Calculated properties

Q: What does HSE06 give for Si_In + H near the interface of amorphous HfO₂ on amorphous In₂O₃ (3.1 angstroms inside the In₂O₃ (amorphous) from interface 1) (remark: one site in one model; shallow levels aren't counted; includes a wider rearrangement of the stack)?
A: The preferred charge state for a Fermi level at the valence band top of amorphous In₂O₃ is 4 e and the stable charge q with the Fermi energy at the amorphous In₂O₃ conduction-band edge is 2 e.